{"formula": "ordered Cd0.5Hg0.5S0.25Se0.75", "sg": "P3m1, no. 156", "case": "neutral Se vacancy (VSe) (site 2 of 3), periodic cell with 32 atoms", "xc": "SCAN+rVV10", "calculated widest gap near the Fermi level [eV]": 0.750, "calculated gap between filled and empty levels [eV]": 0.750}
{"formula": "VRu4Ge3(100)", "sg": "I4/mmm, no. 139", "case": "t_film = 6.3 Å", "xc": "r²SCAN", "work function [eV]": 4.77}
{"formula": "V2Al3(001)", "sg": "P4132, no. 213", "case": "t_film = 6.6 Å", "xc": "LDA", "work function [eV]": 4.11}
{"formula": "ordered In0.5Ga0.375Al0.125As", "sg": "Pm, no. 6", "case": "neutral Ga-on-As antisite (GaAs) (site 2 of 8), pure-element reservoirs, 32-atom supercell", "xc": "GGA-PBEsol", "remark": "doubtful", "formation energy [eV]": 1.73}
{"formula": "La3Y12Sc", "sg": "P4/mmm, no. 123", "xc": "GGA-PBEsol", "lattice constant a [Å]": 4.994, "lattice constant c [Å]": 19.98}
{"formula": "Ba2La4As3N2", "sg": "I4/mmm", "case": "(101) surface, 4.8 Å film", "xc": "GGA-PBEsol", "density of states within about 0.2 eV of the Fermi level [states/eV per atom]": 0.591}
{"formula": "TiMo3S5Se3", "sg": "Cm, no. 8", "case": "As-on-Se substitution (AsSe) (site 2 of 3), 1/6 substitution", "xc": "r2SCAN+rVV10", "density of states within about 0.4 eV of the Fermi level [states/eV per atom]": 0.472}
{"formula": "Zr2Si", "sg": "I4/mcm", "case": "Ba substituting for Zr, 1 in 16", "xc": "GGA-PBEsol", "substitution energy [eV]": 3.76}
{"formula": "ZrTi5C6", "sg": "P4/mmm, no. 123", "xc": "MGGAC", "density of states within about 0.4 eV of the Fermi level [states/eV per atom]": 0.127}
{"formula": "ordered CdSe0.25Te0.75", "sg": "Pc, no. 7", "case": "neutral Cd-on-Te antisite (CdTe) (site 3 of 3), pure-element reservoirs, 32-atom supercell", "xc": "HSE", "remark": "doubtful: it includes the strain energy of another functional's geometry", "formation energy [eV]": 3.38}
{"formula": "CaRhZn", "sg": "C2/m, no. 12", "case": "Ag-on-Zn substitution (AgZn), 1/12 substitution", "xc": "HSE", "substitution energy [eV]": 0.56}
{"formula": "ordered Mg3In0.5Al0.5", "sg": "P4/mmm, no. 123", "case": "Cd-on-Mg substitution (CdMg) (next to 4 In and 8 Mg), 1/24 substitution", "xc": "r2SCAN+rVV10", "substitution energy [eV]": 0.03}